Calculated properties

According to transition-state theory on rev-vdW-DF2//r²SCAN+rVV10, the etch step (*Si)SiH2F + HF(g) + H2O(g) → *SiH + H2O(g) + SiH2F2(g) (HF breaking the last Si-Si back bond, with H2O as the proton's relay) on H-terminated Si(111) (one H per surface Si atom) (cell area 1.15 nm²) (remark: r2SCAN+rVV10 missed its lab check on barriers) has a common logarithm of the rate coefficient in s⁻¹ for crossing the barrier from the adsorbed state at 25 °C of -6.2, a common logarithm of the rate coefficient in s⁻¹ for crossing the barrier from the adsorbed state at 250 °C of 0.6 and a common logarithm of the rate coefficient in s⁻¹ for crossing the barrier from the adsorbed state at 600 °C of 4.1.

According to transition-state theory on r²SCAN+rVV10, the etch step (*O)3Si(OH) + HF(g) + H2O(g) → (*O)2SiF(OH) + *OH + H2O(g) (HF breaking the Si-O back bond, with H2O as the proton's relay) on non-crystalline SiO2 with free OH at an areal density of 1.4 nm⁻² (at the silicon atom originally bound to oxygen at 1.62, 1.63, 1.65 and 1.66 Å, with the 1.66 Å bond being cleaved, 1.45 nm² slab model) (remark: this method missed its lab check on barriers; a lower adsorbed state, with the proton already passed, may exist; one patch of a glass that a learned potential made; one site of one small amorphous model; the surface is metastable, as it has a lower form) has a common logarithm of the rate coefficient in s⁻¹ for crossing the barrier from the adsorbed state at 25 °C of 4.5, a common logarithm of the rate coefficient in s⁻¹ for crossing the barrier from the adsorbed state at 250 °C of 7.6 and a common logarithm of the rate coefficient in s⁻¹ for crossing the barrier from the adsorbed state at 600 °C of 9.2.